Calculated properties

Task: estimate the PBEsol ΔSCF on r2SCAN+rVV10 geometries result for a surface O atom (bonded to H and 2 Hf, and to Hf of the adsorbate; level with the adsorbate-free surface's top heavy atom) beside intact adsorbed Hf(NMe2)4 on OH-terminated m-HfO₂(001) (7.6 bridging OH nm⁻²) (coverage = 0.95/nm2) (remark: its lab check passed, but had no case like this; at best metastable, as a reacted form is lower).
Answer: O 1s BE (vs. E_vac of the adsorbate-free surface, one-point calibration to experiment) 536.83 eV and EB(O 1s) − EB(substrate O 1s) 1.43 eV